Calculated properties

## dehydrated amorphous SiO₂ with strained, exposed Si sites and 1.4 free OH/nm², C atom (bonded to 2 H and 2 C) of intact adsorbed Si(nPr)(OMe)3, areal coverage of 0.69 per square nanometer
PBEsol ΔSCF on r²SCAN+rVV10 geometries results
remark: its lab check passed, but had no case like this; one small patch, and a learned potential made the glass; the surface is metastable, as it has a lower form
C 1s binding energy (referenced to the vacuum level of the adsorbate-free surface, calibrated to one measured line): 291.29 eV